Calculated properties

HSE06+SOC predicts that holes in NbCoSn (F-43m) has a Seebeck coefficient α for a doping density of 1e+18/cm³ at 300 K of 688 μV/K, a Seebeck coefficient α for a doping density of 1e+19/cm³ at 300 K of 491 μV/K, a Seebeck coefficient α for a doping density of 1e+20/cm³ at 300 K of 305 μV/K and a Seebeck coefficient α for a doping density of 1e+21/cm³ at 300 K of 152 μV/K. r²SCAN+SOC predicts that p-type carriers in SrGaAlSe4 (P4/nbm, tetragonal) has a Seebeck coefficient α for a doping density of 1e+18/cm³ at 300 K of 628 μV/K, a Seebeck coefficient α for a doping density of 1e+19/cm³ at 300 K of 430 μV/K, a Seebeck coefficient α for a doping density of 1e+20/cm³ at 300 K of 234 μV/K and a Seebeck coefficient α for a doping density of 1e+21/cm³ at 300 K of 66 μV/K. r²SCAN+SOC predicts that electron transport in ordered Sn0.5Si0.5Se2 (P-42c, tetragonal) (remark: The undoped crystal's own electrons and holes change the coefficient by 10 μV/K or more up to 10¹⁸ per cm³ at 900 K, and the second set's often at heavier doping and lower temperature too. Those values hang on the gap, and on giving electrons and holes the same relaxation time. r2SCAN usually makes a gap too narrow. HSE06 gives these bands a gap of 1.21 eV) has a Seebeck coefficient α for a doping density of 1e+18/cm³ at 300 K of -281 μV/K, a Seebeck coefficient α for a doping density of 1e+19/cm³ at 300 K of -115 μV/K and a Seebeck coefficient α for a doping density of 1e+20/cm³ at 300 K of -52 μV/K. r²SCAN+SOC predicts that electron transport in ordered Mg0.5Hg0.5S (R3m, rhombohedral) has a Seebeck coefficient α for a doping density of 1e+18/cm³ at 300 K of -254 μV/K, a Seebeck coefficient α for a doping density of 1e+19/cm³ at 300 K of -95 μV/K and a Seebeck coefficient α for a doping density of 1e+20/cm³ at 300 K of -27 μV/K. r²SCAN+SOC gives holes in AgBiMo2O8 (I-4) (remark: The holes are so heavy that they may hop rather than move in bands, which the calculation assumes) a Seebeck coefficient α for a doping density of 1e+18/cm³ at 300 K of 783 μV/K, a Seebeck coefficient α for a doping density of 1e+19/cm³ at 300 K of 584 μV/K, a Seebeck coefficient α for a doping density of 1e+20/cm³ at 300 K of 386 μV/K and a Seebeck coefficient α for a doping density of 1e+21/cm³ at 300 K of 185 μV/K. HSE06+SOC gives electrons in Ba2RhTeO6 (R-3m) a Seebeck coefficient α for a doping density of 1e+18/cm³ at 300 K of -671 μV/K, a Seebeck coefficient α for a doping density of 1e+19/cm³ at 300 K of -473 μV/K, a Seebeck coefficient α for a doping density of 1e+20/cm³ at 300 K of -279 μV/K and a Seebeck coefficient α for a doping density of 1e+21/cm³ at 300 K of -99 μV/K. HSE06 gives electron transport in rock salt erbium antimonide (Fm-3m, cubic) a Seebeck coefficient α for a doping density of 1e+18/cm³ at 300 K of -5 μV/K, a Seebeck coefficient α for a doping density of 1e+19/cm³ at 300 K of -5 μV/K, a Seebeck coefficient α for a doping density of 1e+20/cm³ at 300 K of -5 μV/K and a Seebeck coefficient α for a doping density of 1e+21/cm³ at 300 K of -8 μV/K. r²SCAN+SOC gives p-type carriers in As2Te5 (C2/m, monoclinic) (remark: The undoped crystal's own electrons and holes change the coefficient by 10 μV/K or more up to 10²⁰ per cm³ at 300 K, up to 10²⁰ at 600 K and up to 10²¹ at 900 K, and the second set's often at heavier doping and lower temperature too. Those values, of which some even have their sign reversed, hang on the overlap, and on giving electrons and holes the same relaxation time. r2SCAN can close a real gap. HSE06 gives these bands no gap) a Seebeck coefficient α for a doping density of 1e+18/cm³ at 300 K of 15 μV/K, a Seebeck coefficient α for a doping density of 1e+19/cm³ at 300 K of 23 μV/K, a Seebeck coefficient α for a doping density of 1e+20/cm³ at 300 K of 62 μV/K and a Seebeck coefficient α for a doping density of 1e+21/cm³ at 300 K of 39 μV/K. r²SCAN+SOC predicts that p-type carriers in Ca2ZnBi2 (Cmc21, orthorhombic) (remark: The undoped crystal's own electrons and holes change the coefficient by 10 μV/K or more up to 10¹⁹ per cm³ at 300 K, up to 10²⁰ at 600 K and up to 10²⁰ at 900 K, and the second set's often at heavier doping and lower temperature too. Those values, of which some even have their sign reversed, hang on the overlap, and on giving electrons and holes the same relaxation time. r2SCAN can close a real gap. HSE06 gives these bands no gap) has a Seebeck coefficient α for a doping density of 1e+18/cm³ at 300 K of -15 μV/K, a Seebeck coefficient α for a doping density of 1e+19/cm³ at 300 K of -9 μV/K and a Seebeck coefficient α for a doping density of 1e+20/cm³ at 300 K of 41 μV/K. r²SCAN+SOC gives electron transport in monoclinic lanthanum tantalate (P21/c, monoclinic) a Seebeck coefficient α for a doping density of 1e+18/cm³ at 300 K of -634 μV/K, a Seebeck coefficient α for a doping density of 1e+19/cm³ at 300 K of -437 μV/K, a Seebeck coefficient α for a doping density of 1e+20/cm³ at 300 K of -252 μV/K and a Seebeck coefficient α for a doping density of 1e+21/cm³ at 300 K of -90 μV/K. r²SCAN+SOC gives electrons in Mg6SnO8 (Fm-3m) a Seebeck coefficient α for a doping density of 1e+18/cm³ at 300 K of -364 μV/K, a Seebeck coefficient α for a doping density of 1e+19/cm³ at 300 K of -177 μV/K and a Seebeck coefficient α for a doping density of 1e+20/cm³ at 300 K of -51 μV/K. HSE06+SOC gives p-type carriers in In5As3S3 (Pmm2, orthorhombic) a Seebeck coefficient α for a doping density of 1e+18/cm³ at 300 K of 434 μV/K, a Seebeck coefficient α for a doping density of 1e+19/cm³ at 300 K of 236 μV/K and a Seebeck coefficient α for a doping density of 1e+20/cm³ at 300 K of 65 μV/K. r²SCAN+SOC gives electron transport in Ba5Zn2(BO3)4F2 (C2/c, monoclinic) a Seebeck coefficient α for a doping density of 1e+18/cm³ at 300 K of -427 μV/K, a Seebeck coefficient α for a doping density of 1e+19/cm³ at 300 K of -235 μV/K and a Seebeck coefficient α for a doping density of 1e+20/cm³ at 300 K of -82 μV/K. HSE06+SOC predicts that p-type carriers in MgInAlF6 (P312, trigonal) has a Seebeck coefficient α for a doping density of 1e+18/cm³ at 300 K of 619 μV/K, a Seebeck coefficient α for a doping density of 1e+19/cm³ at 300 K of 422 μV/K, a Seebeck coefficient α for a doping density of 1e+20/cm³ at 300 K of 231 μV/K and a Seebeck coefficient α for a doping density of 1e+21/cm³ at 300 K of 85 μV/K. r²SCAN+SOC predicts that p-type carriers in Ba7Cl2F12 (P-6, hexagonal) (remark: The holes are so heavy that they may hop rather than move in bands, which the calculation assumes) has a Seebeck coefficient α for a doping density of 1e+18/cm³ at 300 K of 681 μV/K, a Seebeck coefficient α for a doping density of 1e+19/cm³ at 300 K of 483 μV/K, a Seebeck coefficient α for a doping density of 1e+20/cm³ at 300 K of 284 μV/K and a Seebeck coefficient α for a doping density of 1e+21/cm³ at 300 K of 87 μV/K. HSE06+SOC gives p-type carriers in calcium gallate (CaGa2O4) (Ama2, orthorhombic) a Seebeck coefficient α for a doping density of 1e+18/cm³ at 300 K of 550 μV/K, a Seebeck coefficient α for a doping density of 1e+19/cm³ at 300 K of 353 μV/K, a Seebeck coefficient α for a doping density of 1e+20/cm³ at 300 K of 169 μV/K and a Seebeck coefficient α for a doping density of 1e+21/cm³ at 300 K of 50 μV/K. HSE06+SOC gives electron transport in YAP (yttrium orthoaluminate) a Seebeck coefficient α for a doping density of 1e+18/cm³ at 300 K of -625 μV/K, a Seebeck coefficient α for a doping density of 1e+19/cm³ at 300 K of -427 μV/K, a Seebeck coefficient α for a doping density of 1e+20/cm³ at 300 K of -230 μV/K and a Seebeck coefficient α for a doping density of 1e+21/cm³ at 300 K of -64 μV/K. HSE06+SOC gives electrons in KCu2NbS4 (Ama2) a Seebeck coefficient α for a doping density of 1e+18/cm³ at 300 K of -687 μV/K, a Seebeck coefficient α for a doping density of 1e+19/cm³ at 300 K of -489 μV/K, a Seebeck coefficient α for a doping density of 1e+20/cm³ at 300 K of -294 μV/K and a Seebeck coefficient α for a doping density of 1e+21/cm³ at 300 K of -117 μV/K. r²SCAN+SOC gives holes in Li3BO3 (P21/c) a Seebeck coefficient α for a doping density of 1e+18/cm³ at 300 K of 706 μV/K, a Seebeck coefficient α for a doping density of 1e+19/cm³ at 300 K of 508 μV/K, a Seebeck coefficient α for a doping density of 1e+20/cm³ at 300 K of 311 μV/K and a Seebeck coefficient α for a doping density of 1e+21/cm³ at 300 K of 122 μV/K. HSE06+SOC predicts that p-type carriers in lanthanum pentaphosphide (LaP5) (P21/m, monoclinic) has a Seebeck coefficient α for a doping density of 1e+18/cm³ at 300 K of 484 μV/K, a Seebeck coefficient α for a doping density of 1e+19/cm³ at 300 K of 291 μV/K, a Seebeck coefficient α for a doping density of 1e+20/cm³ at 300 K of 132 μV/K and a Seebeck coefficient α for a doping density of 1e+21/cm³ at 300 K of 35 μV/K. r²SCAN+SOC predicts that p-type carriers in DyCu4In (F-43m, cubic) (remark: The undoped crystal's own electrons and holes change the coefficient by 10 μV/K or more up to 10²¹ per cm³ at 300 K, up to 10²¹ at 600 K and up to 10²¹ at 900 K, and the second set's often at heavier doping and lower temperature too. Those values hang on the overlap, and on giving electrons and holes the same relaxation time. r2SCAN can close a real gap. In the DFT code and without spin-orbit coupling, HSE06 gives these bands no gap) has a Seebeck coefficient α for a doping density of 1e+18/cm³ at 300 K of 15 μV/K, a Seebeck coefficient α for a doping density of 1e+19/cm³ at 300 K of 17 μV/K, a Seebeck coefficient α for a doping density of 1e+20/cm³ at 300 K of 31 μV/K and a Seebeck coefficient α for a doping density of 1e+21/cm³ at 300 K of 48 μV/K. HSE06+SOC predicts that electron transport in aluminum vanadate (AlVO4) (P63mc, hexagonal) has a Seebeck coefficient α for a doping density of 1e+18/cm³ at 300 K of -717 μV/K, a Seebeck coefficient α for a doping density of 1e+19/cm³ at 300 K of -519 μV/K, a Seebeck coefficient α for a doping density of 1e+20/cm³ at 300 K of -322 μV/K and a Seebeck coefficient α for a doping density of 1e+21/cm³ at 300 K of -137 μV/K. HSE06+SOC gives electron transport in Ag2MgSnS4 (P-42m, tetragonal) a Seebeck coefficient α for a doping density of 1e+18/cm³ at 300 K of -308 μV/K, a Seebeck coefficient α for a doping density of 1e+19/cm³ at 300 K of -135 μV/K and a Seebeck coefficient α for a doping density of 1e+20/cm³ at 300 K of -58 μV/K. HSE06+SOC gives p-type carriers in antimony selenide (Sb2Se3) (P21/m, monoclinic) a Seebeck coefficient α for a doping density of 1e+18/cm³ at 300 K of 356 μV/K, a Seebeck coefficient α for a doping density of 1e+19/cm³ at 300 K of 167 μV/K, a Seebeck coefficient α for a doping density of 1e+20/cm³ at 300 K of 40 μV/K and a Seebeck coefficient α for a doping density of 1e+21/cm³ at 300 K of 39 μV/K. HSE06+SOC predicts that electron transport in SrAs2O6 (P-31m, trigonal) has a Seebeck coefficient α for a doping density of 1e+18/cm³ at 300 K of -394 μV/K, a Seebeck coefficient α for a doping density of 1e+19/cm³ at 300 K of -204 μV/K and a Seebeck coefficient α for a doping density of 1e+20/cm³ at 300 K of -64 μV/K. HSE06+SOC gives electron transport in CaSnSeS (Pmm2, orthorhombic) a Seebeck coefficient α for a doping density of 1e+18/cm³ at 300 K of -237 μV/K, a Seebeck coefficient α for a doping density of 1e+19/cm³ at 300 K of -92 μV/K and a Seebeck coefficient α for a doping density of 1e+20/cm³ at 300 K of -52 μV/K. HSE06+SOC predicts that electrons in ZnAl2S4 (Fd-3m) has a Seebeck coefficient α for a doping density of 1e+18/cm³ at 300 K of -470 μV/K, a Seebeck coefficient α for a doping density of 1e+19/cm³ at 300 K of -277 μV/K, a Seebeck coefficient α for a doping density of 1e+20/cm³ at 300 K of -110 μV/K and a Seebeck coefficient α for a doping density of 1e+21/cm³ at 300 K of -33 μV/K. HSE06+SOC gives electron transport in tungsten diphosphide (WP2) (Cmc21, orthorhombic) a Seebeck coefficient α for a doping density of 1e+18/cm³ at 300 K of 3 μV/K, a Seebeck coefficient α for a doping density of 1e+19/cm³ at 300 K of 3 μV/K, a Seebeck coefficient α for a doping density of 1e+20/cm³ at 300 K of 3 μV/K and a Seebeck coefficient α for a doping density of 1e+21/cm³ at 300 K of -2 μV/K. r²SCAN+SOC predicts that electron transport in Rb3Au7 (Cmmm, orthorhombic) (remark: The undoped crystal's own electrons and holes change the coefficient by 10 μV/K or more up to 10²¹ per cm³ at 300 K, up to 10²¹ at 600 K and up to 10²¹ at 900 K, and the second set's often at heavier doping and lower temperature too. Those values hang on the overlap, and on giving electrons and holes the same relaxation time. r2SCAN can close a real gap. HSE06 gives these bands no gap) has a Seebeck coefficient α for a doping density of 1e+18/cm³ at 300 K of -2 μV/K, a Seebeck coefficient α for a doping density of 1e+19/cm³ at 300 K of -2 μV/K, a Seebeck coefficient α for a doping density of 1e+20/cm³ at 300 K of -2 μV/K and a Seebeck coefficient α for a doping density of 1e+21/cm³ at 300 K of 0 μV/K. HSE06+SOC gives electrons in Na2Se2 (P63/mmc) a Seebeck coefficient α for a doping density of 1e+18/cm³ at 300 K of -365 μV/K, a Seebeck coefficient α for a doping density of 1e+19/cm³ at 300 K of -179 μV/K and a Seebeck coefficient α for a doping density of 1e+20/cm³ at 300 K of -57 μV/K. r²SCAN+SOC predicts that electron transport in corundum-type thulium(III) sulfide has a Seebeck coefficient α for a doping density of 1e+18/cm³ at 300 K of -682 μV/K, a Seebeck coefficient α for a doping density of 1e+19/cm³ at 300 K of -484 μV/K, a Seebeck coefficient α for a doping density of 1e+20/cm³ at 300 K of -288 μV/K and a Seebeck coefficient α for a doping density of 1e+21/cm³ at 300 K of -107 μV/K. HSE06+SOC predicts that electron transport in ordered Mg0.5Zn0.5SiP2 (I-4, tetragonal) has a Seebeck coefficient α for a doping density of 1e+18/cm³ at 300 K of -358 μV/K, a Seebeck coefficient α for a doping density of 1e+19/cm³ at 300 K of -172 μV/K and a Seebeck coefficient α for a doping density of 1e+20/cm³ at 300 K of -63 μV/K.